Computed values

Nb6TeS (Pm-3, no. 200), 1:1 superlattice by AM05 → formation energy per atom -0.18 eV atom⁻¹
Cr4AsP (P4/mmm, no. 123), 1:1 superlattice by PET-OMat-S (machine-learned potential) (remark: not the ground state) → formation energy per atom 0.06 eV atom⁻¹
SmMnGa (P4/nmm, no. 129) by SevenNet-l3i5 (machine-learned potential) → formation energy per atom -0.24 eV atom⁻¹
BaGa3Si (I4mm, no. 107) by DFT-PBEsol → formation energy per atom -0.40 eV atom⁻¹
YPt2Pb (P63/mmc) by DFT-PBEsol → formation energy per atom -0.78 eV atom⁻¹
Ta6RhSb (P-4m2, no. 115), 2:2 superlattice by hybrid DFT (HSE06) (remark: doubtful: it includes the strain energy of another functional's geometry) → formation energy per atom -0.29 eV atom⁻¹
AgInSeS (R-3m, no. 166), 2:2 superlattice by hybrid DFT (HSE06) → formation energy per atom -0.45 eV atom⁻¹
La2Rh4Si4ON (P4/mmm, no. 123), 1:1 superlattice by SevenNet-l3i5 (machine-learned potential) → formation energy per atom -1.18 eV atom⁻¹
CsKRuI6 (R-3m, no. 166), 2:2 superlattice by DFT (r2SCAN) (remark: doubtful: it includes the strain energy of another functional's geometry) → formation energy per atom -0.99 eV atom⁻¹
NbNi (Pmma, no. 51) by DFT (r2SCAN) → formation energy per atom -0.13 eV atom⁻¹ [experiment: NbNi (phase not stated): formation enthalpy = -45.2 kJ/mol]
Ge4SPoTe2 (Fmm2, no. 42) by PET-MAD-S 1.6 (machine-learned potential) → formation energy per atom 0.00 eV atom⁻¹
BaCu2O2 (I4_1/amd, no. 141) by MACE-MPA-0 (machine-learned potential) → formation energy per atom -1.43 eV atom⁻¹
Sr3CaCu2Sb2 (P-4m2, no. 115) by DFT-PBEsol → formation energy per atom -0.53 eV atom⁻¹
VTe2 (P-3m1) by r2SCAN+D3(BJ) → formation energy per atom -0.42 eV atom⁻¹
CsCl-type PdAl by DFT-PBEsol → formation energy per atom -0.90 eV atom⁻¹ [experiment: PdAl (phase not stated): formation enthalpy = -185 kJ/mol]
CsBiS2 (R3m, no. 160) by DFT-PBEsol → formation energy per atom -0.81 eV atom⁻¹